Computed values

Within PBE, tetragonal Tl$_{2}$CdSnTe$_{4}$ (I$\bar{4}$2m, tetragonal) (+1.5% strain along [110], no Poisson relaxation) is found to have an avg. NN distance r$_{NN}$ of 3.037 angstrom, a shortest Tl nearest-neighbour distance of 3.655 angstrom and a longest Tl–neighbour distance in the first coordination sphere of 3.762 angstrom.

Within PBEsol, trigonal WSiC$_{2}$ (P3m1, trigonal) ((0001)-plane biaxial strain: +2.25%, cell clamped out of plane) is found to have an avg. NN distance r$_{NN}$ of 1.960 angstrom, a shortest C nearest-neighbour distance of 1.915 angstrom and a longest C–neighbour distance in the first coordination sphere of 2.110 angstrom.

tetragonal CrAsO$_{4}$ (I$\bar{4}$, tetragonal) (fixed AlAsO$_{4}$ cell) was studied in PBE (remark: doubtful), where its avg. NN distance r$_{NN}$ equals 1.743 angstrom.

monoclinic ordered Ge$_{1.5}$Si$_{1.5}$N$_{4}$ (Pm, monoclinic) ((100)-plane biaxial strain: +2.4%, cell clamped out of plane) was studied in PBE, where its avg. NN distance r$_{NN}$ equals 1.803 angstrom, its shortest Si nearest-neighbour distance equals 1.762 angstrom and its longest Si–neighbour distance in the first coordination sphere equals 1.823 angstrom.

SnSi3 (P3m1) (+4.5% shear strain between [11-20] and [0001]) was studied in r²SCAN, where its avg. NN distance r$_{NN}$ equals 2.431 angstrom, its shortest Sn nearest-neighbour distance equals 2.511 angstrom and its longest Sn–neighbour distance in the first coordination sphere equals 2.719 angstrom.

monoclinic PtCu$_{5}$Sn$_{6}$ (C2/m, monoclinic) ((001)-plane biaxial strain: +3%, cell clamped out of plane) was studied in PBEsol, where its avg. NN distance r$_{NN}$ equals 2.630 angstrom, its shortest Sn nearest-neighbour distance equals 2.689 angstrom and its longest Sn–neighbour distance in the first coordination sphere equals 2.811 angstrom.

HgSiO3 (C2/m) (on the lattice of HgGeO3) was studied in PBEsol, where its avg. NN distance r$_{NN}$ equals 1.864 angstrom and its average Si-site bond length (6 nearest neighbors) equals 1.871 angstrom.

Within PBEsol, cubic Mg$_{2}$GeO$_{4}$ (Fd$\bar{3}$m, cubic) ((110)-plane biaxial strain: +2%, cell clamped out of plane) is found to have an avg. NN distance r$_{NN}$ of 1.887 angstrom, a shortest O nearest-neighbour distance of 1.804 angstrom and a longest O–neighbour distance in the first coordination sphere of 1.808 angstrom.